First-principles data

Within GGA-PBEsol, cubic MgScCu2 in Fm-3m is found to have a θD from the mean sound velocity of 373.3 K.